| crystal | space group | theory | calculated band gap [eV] |
|---|---|---|---|
| K2GaF5 | P4/mmm | hybrid DFT (HSE06) | 7.92 |